| crystal | symmetry | case | theory | RPBE molecular adsorption energy of H2 [eV] |
|---|---|---|---|---|
| NbMoC | P4/nmm | (001) surface | RPBE | -0.08 |